First-principles data

α-AlF₃(011̄2) with one extra AlF₃ formula unit, reaction Al(PMe3)2* + 3 F* → AlF3(PMe3)2(g) at the added Al atom (originally bonded to 5 F), 1.92 nm² surface cell by RPBE//r2SCAN+rVV10 (remark: not checked against measurements; a state may be metastable) -> desorption energy of the etch product 1.26 eV
(111)-oriented CaF₂ surface, reaction CaCl* + F* → Ca vacancy + CaFCl(g) at a top Ca atom (originally bonded to 7 F), 1.52 nm² surface cell by ωB97M-V//r2SCAN+rVV10 (remark: not checked against measurements) -> desorption energy of the etch product 6.56 eV
NiCl2(10-14), reaction Ni(hfac)2* → Ni vacancy + Ni(hfac)2(g) at a top Ni atom (originally bonded to 5 Cl), 1.44 nm² cell by HSE06-D3(BJ)//r2SCAN+rVV10 (remark: not checked against measurements; a structure isn't fully relaxed; another spin state is close in energy; crowded by its periodic images) -> desorption energy of the etch product 1.91 eV
fluorinated α-Al₂O₃ (0001) surface with an F coverage of 10.2 nm⁻², reaction Al(C2H5)2* + F* → Al vacancy + AlF(C2H5)2(g) at a top Al atom (originally bonded to 3 F and 3 O), on a reconstructed surface, cell area 1.37 nm² by RPBE//r2SCAN+rVV10 (remark: not checked against measurements; a state may be metastable; the starting site has a lower form; the surface has many rebuilt forms, and lower ones may exist) -> desorption energy of the etch product 1.57 eV
GaF3(01-12) at its fivefold site, reaction GaI3* → Ga vacancy + GaI3(g) at a top Ga atom (originally bonded to 5 F), 2.01 nm² cell by rev-vdW-DF2//r2SCAN+rVV10 (remark: not checked against measurements; a state may be metastable) -> desorption energy of the etch product 1.98 eV
(011̄2)-oriented InF₃ surface, reaction In(PMe3)* + 3 F* → In vacancy + InF3(PMe3)(g) at a top In atom (originally bonded to 6 F), 1.17 nm² surface cell by r2SCAN+rVV10 (remark: not checked against measurements) -> desorption energy of the etch product 4.96 eV
(100)-oriented HfF₄ surface, reaction Hf(C2H5)4* → Hf vacancy + Hf(C2H5)4(g) at a top Hf atom (originally bonded to 6 F), 1.52 nm² surface cell by RPBE//r2SCAN+rVV10 (remark: not checked against measurements) -> desorption energy of the etch product -1.42 eV
chlorinated monoclinic HfO2(-111), with 9.2 Cl per nm², reaction Hf(NMe2)* + 3 Cl* → Hf vacancy + HfCl3(NMe2)(g) at a top Hf atom (originally bonded to 4 O and 3 Cl), 1.31 nm² cell by ωB97M-V//r2SCAN+rVV10 (remark: not checked against measurements; includes the strain of a crowded layer; may include a rearrangement of the surface) -> desorption energy of the etch product 1.94 eV
FeCl2(10-14), reaction FeH* + Cl* → Fe vacancy + FeHCl(g) at a top Fe atom (originally bonded to 5 Cl), 1.50 nm² cell by r2SCAN+rVV10 (remark: not checked against measurements; a structure isn't fully relaxed; includes a rearrangement of the surface; the vacancy's form may be peculiar to r2SCAN+rVV10) -> desorption energy of the etch product 2.46 eV
amorphous HfF₄, reaction Hf(OCH3)2* + 2 F* → Hf vacancy + HfF2(OCH3)2(g) at a top Hf atom (originally bonded to 6 F), 1.39 nm² surface cell by r2SCAN+rVV10 (remark: not checked against measurements; one site of one small amorphous model) -> desorption energy of the etch product 3.71 eV
(001)-oriented SnF₄ surface, reaction Sn(OCH3)* + 3 F* → Sn vacancy + SnF3(OCH3)(g) at a top Sn atom (originally bonded to 6 F), 1.65 nm² surface cell by r2SCAN+rVV10 (remark: not checked against measurements) -> desorption energy of the etch product 4.73 eV
fluorinated β-Ga2O3(010), with 11.6 F per nm², reaction Ga(tfac)2* + F* → Ga vacancy + GaF(tfac)2(g) (tfac = trifluoroacetylacetonate) at a top Ga atom (originally bonded to 3 F and 2 O), 1.37 nm² cell by RPBE//r2SCAN+rVV10 (remark: not checked against measurements; a state may be metastable; the surface is metastable, as it has a lower form) -> desorption energy of the etch product -0.16 eV
surface-fluorinated wurtzite ZnO(101̄0), θ(F) = 11.9 nm⁻², reaction Zn(PMe3)2* + 2 F* → Zn vacancy + ZnF2(PMe3)2(g) at a top Zn atom (originally bonded to 4 F and 1 O), 1.34 nm² surface cell by HSE06-D3(BJ)//r2SCAN+rVV10 (remark: not checked against measurements; a state may be metastable; the surface is metastable, as it has a lower form) -> desorption energy of the etch product 3.63 eV
ScF3(100) at its fivefold site, reaction Sc(OCH3)2* + F* → Sc vacancy + ScF(OCH3)2(g) at a top Sc atom (originally bonded to 5 F), 1.62 nm² cell by rev-vdW-DF2//r2SCAN+rVV10 (remark: not checked against measurements; the vacancy's form may be peculiar to r2SCAN+rVV10) -> desorption energy of the etch product 5.14 eV
(010)-oriented YF₃ surface, reaction Y(CH3)3* → Y vacancy + Y(CH3)3(g) at a top Y atom (originally bonded to 8 F), 1.66 nm² surface cell by rev-vdW-DF2//r2SCAN+rVV10 (remark: not checked against measurements) -> desorption energy of the etch product 4.14 eV
fluorinated rutile SnO2(110), with 9.3 F per nm², reaction Sn(hfac)3* + F* → Sn vacancy + SnF(hfac)3(g) at a top Sn atom (originally bonded to 5 O and 1 F), 1.29 nm² cell by rev-vdW-DF2//r2SCAN+rVV10 (remark: not checked against measurements; a state may be metastable; crowded by its periodic images; sensitive to the slab's thickness) -> desorption energy of the etch product 2.34 eV